Simulation summary

Within r²SCAN, a KLi$_{2}$VS$_{4}$(101) slab in I$\bar{4}$2m is found to have a surface energy of 0.27 J m-2.
a La$_{2}$AlRhO$_{6}$(001) slab in Pmc2$_{1}$ was studied in r²SCAN, where its surface energy equals 1.55 J m-2.
a MgVOsIr(001) slab in P4mm was studied in r²SCAN, where its surface energy equals 1.93 J m-2.
a chalcopyrite MgSnSb$_{2}$(102) slab was studied in r2SCAN+rVV10, where its surface energy equals 0.62 J m-2.
an YHfPd$_{6}$(10$\bar{1}$1) slab in P6$_{3}$/mmc was studied in r²SCAN, where its surface energy equals 1.79 J m-2.
Within r²SCAN, the (11-20) surface of MgRh2Sn2 in P-3m1 is found to have a surface energy of 1.12 J m-2.
Within r²SCAN, a famatinite Cu$_{3}$SbS$_{4}$(102) slab in I$\bar{4}$2m is found to have a surface energy of 0.32 J m-2.
Within r²SCAN, a Ti$_{2}$NbN$_{3}$(110) slab in P4/nmm is found to have a surface energy of 1.35 J m-2.
Within r2SCAN+rVV10, a Mg$_{3}$CdS$_{4}$(100) slab in Pm$\bar{3}$m is found to have a surface energy of 0.59 J m-2.
Within r2SCAN+rVV10, an Ag$_{2}$Ga$_{2}$Te$_{3}$S(210) slab in C2 is found to have a surface energy of 0.47 J m-2.
Within r²SCAN, a Mg$_{12}$Zn$_{3}$AlSe$_{16}$(11$\bar{2}$0) slab in R3m is found to have a surface energy of 0.49 J m-2.
a BiMgSbO$_{6}$(211) slab in P4$_{2}$nm was studied in r²SCAN (remark: may be polar), where its surface energy equals 1.44 J m-2.